First-principles data

1. Ca8Pt2In (C2/m): r²SCAN real part of the dielectric function at 633 nm -7.8, imaginary part of the dielectric function at 633 nm 11
2. Ca4 Ni2 Zn3 (C2/m): r²SCAN real part of the dielectric function at 633 nm -6.8, imaginary part of the dielectric function at 633 nm 10
3. Ga4 La1 Pt3 (P4/mmm): r²SCAN real part of the dielectric function at 633 nm -11, imaginary part of the dielectric function at 633 nm 9.2
4. Sc1 Ti2 Zr2 (P4/mbm): r²SCAN real part of the dielectric function at 633 nm -2.3, imaginary part of the dielectric function at 633 nm 28
5. La3 Pd7 Si4 (C2/m): r²SCAN real part of the dielectric function at 633 nm 3.8, imaginary part of the dielectric function at 633 nm 17
6. As4 Hf1 La2 Sc1 (P2/m): r²SCAN real part of the dielectric function at 633 nm 12, imaginary part of the dielectric function at 633 nm 11
7. Ca2 Zn7 (R-3m): r²SCAN real part of the dielectric function at 633 nm -13, imaginary part of the dielectric function at 633 nm 16
8. B2 CoGa (Pm-3m): r²SCAN real part of the dielectric function at 633 nm 2.0, imaginary part of the dielectric function at 633 nm 17
9. Hf2VZn (P4/mmm): r²SCAN real part of the dielectric function at 633 nm 7.2, imaginary part of the dielectric function at 633 nm 21
10. Ag1 Al3 Sc4 (P4/mmm): r²SCAN real part of the dielectric function at 633 nm -3.4, imaginary part of the dielectric function at 633 nm 23
11. platinum diselenide (Cmcm): r²SCAN real part of the dielectric function at 633 nm 1.5, imaginary part of the dielectric function at 633 nm 19
12. Ba2 In1 N1 (Cmcm): r2SCAN+rVV10 real part of the dielectric function at 633 nm 4.3, imaginary part of the dielectric function at 633 nm 16
13. La2ScAg2 (P4/mbm): r²SCAN real part of the dielectric function at 633 nm -5.0, imaginary part of the dielectric function at 633 nm 10
14. BaTe3 (Pmm2): r2SCAN+rVV10 real part of the dielectric function at 633 nm 1.9, imaginary part of the dielectric function at 633 nm 3.3
15. In5 Mg1 Sc6 (Immm): r²SCAN real part of the dielectric function at 633 nm -2.0, imaginary part of the dielectric function at 633 nm 23
16. Cr3 Mn1 (P4/mmm): r²SCAN real part of the dielectric function at 633 nm 7.3, imaginary part of the dielectric function at 633 nm 15